Crystal & Space group & System & Functional & Result \\
\hline
FeLiI₄ & - & sheet & LDA & a 3.956 Å; length of lattice vector b 6.732 Å; average nearest-neighbor distance ⟨dNN⟩ 2.680 Å; vertical height h between the lowest and highest atoms 3.134 Å \\
MoW₃Si₈ & C2/m & (001) plane strained biaxially by +3% & PBEsol & a 12.76 Å; length of lattice vector b 3.297 Å; c 8.382 Å; crystallographic density Dx 8.612 g cm⁻³; average nearest-neighbor distance ⟨dNN⟩ 2.599 Å; distance from molybdenum to the closest atom in its first coordination shell 2.618 Å \\
Ta3Nb3CN5 & Cm & -1.6% biaxial strain in the (001) plane & PBEsol & a 11.94 Å; length of lattice vector b 2.926 Å; c 7.588 Å; crystallographic density Dx 12.15 g cm⁻³; average nearest-neighbor distance ⟨dNN⟩ 2.161 Å; distance from nitrogen to the closest atom in its first coordination shell 2.144 Å \\
V6Fe16Si7 & Fm-3m & - & PBE & a 11.06 Å \\
Zn₃HgSe₂Te₂ & Pmm2 & +1.5% strain applied along the [100] axis & PBEsol & a 4.274 Å; length of lattice vector b 4.231 Å; c 11.86 Å; crystallographic density Dx 6.272 g cm⁻³; average nearest-neighbor distance ⟨dNN⟩ 2.544 Å; distance from zinc to the closest atom in its first coordination shell 2.490 Å \\
ScInN2 & Pmn21 & +1.6% uniaxial strain along [001] & r²SCAN & a 3.480 Å; length of lattice vector b 6.892 Å; c 5.012 Å; crystallographic density Dx 5.187 g cm⁻³; average nearest-neighbor distance ⟨dNN⟩ 2.115 Å; distance from nitrogen to the closest atom in its first coordination shell 2.096 Å \\
SrBaHf2O6 & P4/mmm & -0.8% biaxial strain in the (110) plane & PBE & a 4.164 Å; c 8.272 Å; crystallographic density Dx 7.848 g cm⁻³; average nearest-neighbor distance ⟨dNN⟩ 2.237 Å; distance from barium to the closest atom in its first coordination shell 2.925 Å; longest center-to-vertex distance in the Ba coordination polyhedron 2.974 Å \\
ZnCoTe₂ & P3̄m1 & -1.5% strain applied along the [112̄0] axis & PBEsol & a 4.209 Å; c 5.159 Å; crystallographic density Dx 8.051 g cm⁻³; average nearest-neighbor distance ⟨dNN⟩ 2.614 Å; distance from tellurium to the closest atom in its first coordination shell 2.648 Å; longest center-to-vertex distance in the Te coordination polyhedron 2.834 Å \\